Calculated properties

HfCr6P4 (P-6m2); r2SCAN; calculated electronic band gap 0.00 eV
Sc-Ir-Co compound ScIrCo2 (P4/mmm); PBEsol; θD from the mean sound velocity 405.1 K
C10H6Cl2AuI4N2 (P-1), ε_biax = -1% in the (001) plane; r2SCAN+D3(BJ); lattice constant a 6.647 Å; lattice constant b 8.502 Å; c lattice constant 8.911 Å; mass density 3.492 g/cc; mean nearest-neighbour (NN) spacing 1.465 Å; min. H–1NN distance 1.080 Å
hafnium niobium fluoride HfNbF6 (Fm-3m), under biaxial strain of +1% in the (111) plane, other dimensions fixed; PBEsol; DOS within ~0.2 eV of EF 1.268 states/eV per atom; strain-induced change in total energy 2.251 meV atom⁻¹; average in-plane stress (σxx + σyy)/2 (tensile > 0) 1.868 GPa
barium arsenide BaAs (P-6m2); PBEsol; formation energy per atom -1.03 eV atom⁻¹
Y2Au5P2 (P4/mmm); r2SCAN; atomic volume 19.2 Å³/atom
Ca-Cu-Ga compound CaCu2Ga (R-3m); MACE-MPA-0 (machine-learned potential); formation energy per atom -0.27 eV atom⁻¹
Ga2Al4Sb3As3 (P3m1); PBEsol+D3(BJ); formation energy per atom -0.17 eV atom⁻¹
Pd-Au-Cu-In compound PdAuCu3In (P3m1); HSEsol; DOS within ~0.2 eV of EF 0.261 states/eV per atom
scandium indium selenide ScInSe3 (P21/m); HSE12; calculated electronic band gap 2.08 eV
Cd4MgS5 (I-4m2); TASK; average electron effective mass 0.25 m_0
Au2HgSiS3Se (Cm); GW (G0W0@HSE06); threshold energy for strong absorption (10 per micrometer) 3.102 eV; optical reflectance for 589 nm light 23.43 %; n at 589 nm 2.876; 589 nm extinction coefficient 0.037; n at 193 nm 2.018; 193 nm extinction coefficient 1.778